Q: What does PET-MAD-S 1.6 (machine-learned potential) give for ordered Zr0.5Ti0.5Ta2Si6 (space group P2)?
A: The incompressibility is 155 GPa.